* isolated slab with 3 metal-atom layers built from bulk ferroelectric Pca21 ZrO$_2$ in the (111) orientation, polar c axis, in-plane lattice parameters relaxed, as-cut surface areas, clean surfaces, faces labeled by the as-cut polarization: LDA on r2SCAN+rVV10 geometries (remark: not checked against measurements; the film left that phase as it relaxed, and what it became depends on the search) slab energy in excess of the bulk crystal divided by the total area of both surfaces 1.083 J m-2, E − E(bulk monoclinic P21/c) 555.4 meV per cation, E$_{vac}$(P+ face) − E$_{vac}$(P− face) 0.00 eV